Calculated properties

[r²SCAN] Ga4Pt5La2 [Fmmm, #69]: mean Bader charge (La) = 1.68 e, mean Bader charge (Pt) = -1.04 e, mean Bader charge (Ga) = 0.46 e
[r²SCAN] PbRu4Sc5 [P4/mmm, #123]: mean Bader charge (Sc) = 1.47 e, mean Bader charge (Ru) = -1.60 e, mean Bader charge (Pb) = -0.93 e
[r²SCAN] InPd6Mg [I4mm, #107]: mean Bader charge (Mg) = 1.61 e, mean Bader charge (Pd) = -0.41 e, mean Bader charge (In) = 0.85 e
[r²SCAN] Ga2ZnCoCa [P4/mmm, #123]: mean Bader charge (Ca) = 1.37 e, mean Bader charge (Co) = -0.71 e, mean Bader charge (Zn) = -0.17 e, mean Bader charge (Ga) = -0.25 e
[r²SCAN] Au2Mg3 [P-3m1, #164]: mean Bader charge (Mg) = 1.55 e, mean Bader charge (Au) = -2.33 e
[r²SCAN] Rh3Y5 [P-1, #2]: mean Bader charge (Y) = 1.42 e, mean Bader charge (Rh) = -2.36 e
[r2SCAN+U] Mn3MgF8 [Pm-3m, #221]: mean Bader charge (Mg) = 1.82 e, mean Bader charge (Mn) = 1.67 e, mean Bader charge (F) = -0.85 e
[r²SCAN] Bi3O10P2 [P-1, #2]: mean Bader charge (Bi) = 2.11 e, mean Bader charge (P) = 3.86 e, mean Bader charge (O) = -1.40 e
[r²SCAN] ZrHf2Sc [R3m, #160]: mean Bader charge (Hf) = -0.66 e, mean Bader charge (Zr) = 0.42 e
[r²SCAN] GaPt4Rh7 [P-1, #2]: mean Bader charge (Rh) = 0.02 e, mean Bader charge (Pt) = -0.24 e, mean Bader charge (Ga) = 0.78 e
[r2SCAN+rVV10] Sn3Bi2S8 [C2/m, #12]: mean Bader charge (Bi) = 1.38 e, mean Bader charge (Sn) = 1.52 e, mean Bader charge (S) = -0.92 e
[r²SCAN] TiAmNaO4 [P21/m, #11]: mean Bader charge (Na) = 0.89 e, mean Bader charge (Am) = 2.05 e, mean Bader charge (Ti) = 2.27 e, mean Bader charge (O) = -1.30 e
[r²SCAN] SrCaZnF6 [P-31c]: mean Bader charge (Sr) = 1.75 e, mean Bader charge (Ca) = 1.67 e, mean Bader charge (Zn) = 1.51 e, mean Bader charge (F) = -0.82 e
[r²SCAN] Co19Nd5B6 [P6/mmm, #191]: mean Bader charge (Nd) = 1.43 e, mean Bader charge (Co) = -0.21 e, mean Bader charge (B) = -0.52 e
[r²SCAN] NiMg2Ge [P63/mmc, #194]: mean Bader charge (Mg) = 1.51 e, mean Bader charge (Ni) = -1.87 e, mean Bader charge (Ge) = -1.15 e
[r2SCAN+U] CoMgY2O6 [P21/c, #14]: mean Bader charge (Y) = 2.24 e, mean Bader charge (Mg) = 1.75 e, mean Bader charge (Co) = 1.69 e, mean Bader charge (O) = -1.32 e
[r²SCAN] In2AgS4 [Fd-3m, #227]: mean Bader charge (Ag) = 0.54 e, mean Bader charge (In) = 1.43 e, mean Bader charge (S) = -0.85 e
[r²SCAN] Y3GeSe2 [Immm, #71]: mean Bader charge (Y) = 1.75 e, mean Bader charge (Ge) = -2.16 e, mean Bader charge (Se) = -1.54 e
[r2SCAN+rVV10] CaB5O8(OH)·H2O [P21/c, #14]: mean Bader charge (Ca) = 1.69 e, mean Bader charge (H) = 0.63 e, mean Bader charge (B) = 2.43 e, mean Bader charge (O) = -1.57 e
[r2SCAN+rVV10] ZrSnTe3 [Pnma]: mean Bader charge (Zr) = 1.79 e, mean Bader charge (Sn) = 0.68 e, mean Bader charge (Te) = -0.82 e
[r2SCAN+U] tetragonal CrSrO3 [P4/mmm, #123]: mean Bader charge (Sr) = 1.63 e, mean Bader charge (Cr) = 2.08 e, mean Bader charge (O) = -1.23 e
[r2SCAN+rVV10] C15H21BrO [P21, #4]: mean Bader charge (C) = 0.06 e, mean Bader charge (H) = 0.02 e, mean Bader charge (O) = -1.21 e, mean Bader charge (Br) = -0.22 e
[r2SCAN+rVV10] HgRbBrCl2 [Cmcm, #63]: mean Bader charge (Rb) = 0.86 e, mean Bader charge (Hg) = 0.87 e, mean Bader charge (Br) = -0.58 e, mean Bader charge (Cl) = -0.58 e
[r²SCAN] AlAuMg [Pnma, #62]: mean Bader charge (Mg) = 1.60 e, mean Bader charge (Au) = -3.16 e, mean Bader charge (Al) = 1.56 e